Simulation summary

perovskite SrTiO$_3$ with 1 Bi and 1 Na both substituting for Sr per 4 formula units (lowest-energy configuration found, zero stress, space group Pm, pseudocubic axes with a ≤ b ≤ c) was studied in r2SCAN+rVV10 (remark: not checked against measurements), where its lattice parameter along the a axis equals 3.848 Å, its unit cell parameter b equals 3.898 Å, its lattice parameter c equals 3.957 Å, its V$_f$.u. equals 59.35 Å3, its ⟨B–X–B⟩ angle (B = octahedral cation, X = bridging anion) equals 163.9 deg and its maximum deviation of the cell angles from 90° equals 0.3 deg.

Within r²SCAN, zinc blende AlN co-doped with 4.17% Mg and 2.08% V on the cation sites (stress-free, Al$_{45}$Mg$_2$VN$_{48}$ SQS supercell, one configuration) (remark: not checked against measurements) is found to have a cell parameter a of 4.386 Å.

Within RPBE, L12 Ir$_3$Sc is found to have a unit-cell edge length a of 3.9646 Å.

Within HSE, polar orthorhombic (Pca21) HfO2 with Mg on 9.38% of the cation sites and compensating vacancies on 4.69% of the O sites (stress-free, one quasi-random Hf29Mg3O61 cell) (remark: not checked against measurements) is found to have a cell parameter a of 5.202 Å, a b-axis lattice parameter of 5.037 Å and a lattice constant c of 5.067 Å.

Within r2SCAN+rVV10, polar orthorhombic (Pca21) HfO2 with La on 6.25% of the cation sites and compensating vacancies on 1.56% of the O sites ((001) film at +1% biaxial strain, one quasi-random Hf30La2O63 cell) (remark: not checked against measurements) is found to have a cell parameter a of 5.316 Å, a b-axis lattice parameter of 5.094 Å and a lattice constant c of 5.060 Å.

anatase-structured TiO$_2$ ((001) film strained 50% of the way to the lattice of LaNiO3, space group I41/amd, the ideal anatase cell's axes a ≤ b) was studied in DFT-LDA (remark: not checked against measurements), where its lattice parameter along the a axis equals 3.751 Å, its unit cell parameter b equals 3.751 Å, its lattice parameter c equals 9.429 Å and its V$_f$.u. equals 33.16 Å3.

B3 (zinc blende) Al$_{0.67}$Sc$_{0.33}$N substitutionally doped with 4.17 cation% Ca and 4.17 anion% O (stress-free, Al$_{30}$Sc$_{16}$Ca$_2$N$_{46}$O$_2$ SQS supercell, one configuration) was studied in r²SCAN (remark: not checked against measurements), where its cell parameter a equals 4.569 Å.

wurtzite ZnO containing 8.33 at.% calcium relative to total cations ((0001) film, ε$_{xx}$ = ε$_{yy}$ = 0%, single SQS cell (Zn$_{44}$Ca$_4$O$_{48}$)) was studied in r²SCAN (remark: not checked against measurements), where its cell parameter a equals 3.281 Å and its lattice constant c equals 5.224 Å.